Simulation summary

orthorhombic Ag9 Bi1 In1 Sn1 (No. 38), [100] axis strained uniaxially by +1.5% by DFT-PBE -> theoretical band gap 0.00 eV
Zn4C3 (R-3m) by PET-OMAD-S (machine-learned potential) -> volume 12.0 Å³ per atom
TiSiN (I41md), -0.8% biaxial strain in the (001) plane by DFT-PBE -> magnetic moment 0.11 μB per atom
tetragonal F6 K1 Te1 Tl1 (No. 131), under 3 GPa by DFT (LDA) -> theoretical band gap 3.22 eV
orthorhombic As1 B1 In1 P1 (No. 25) by SCAN (remark: doubtful) -> density of states within about 0.2 eV of the Fermi level 0.039 states/eV per atom
hexagonal lithium indate (No. 187) by GW (G0W0 from PBE) -> theoretical smallest direct gap 1.865 eV
trigonal As1 Ga1 In1 N1 (No. 156) by DFT-PBE -> lowest optical phonon at the zone centre (negative if imaginary) 88.41 cm⁻¹
HfZrSe4 (P4/nbm) by DFT-PBEsol -> volume 23.1 Å³ per atom
orthorhombic N2 O3 Ti3 (No. 36), ε_biax = +2.4% in the (001) plane by DFT-PBE -> longest distance from O to its first shell of neighbours 2.234 Å, strain normal to the (001) plane -1.696 %
ScGaAl2N4 (P3m1) by DFT-PBEsol -> density 4.021 g/cm³, mean distance to the nearest neighbour 1.926 Å, lattice constant a 3.215 Å, lattice constant c 20.72 Å, mean distance from the Sc site to its 4 nearest neighbours 2.035 Å
hexagonal Mo1 Nb1 S4 (No. 187) by optB88-vdW (remark: doubtful: it includes the strain energy of another functional's geometry) -> formation energy -1.12 eV per atom
TiVO4 (Cmmm) by DFT-PBE -> lattice constant a 6.518 Å, lattice constant b 6.578 Å, lattice constant c 2.906 Å, density 4.340 g/cm³, mean distance to the nearest neighbour 1.937 Å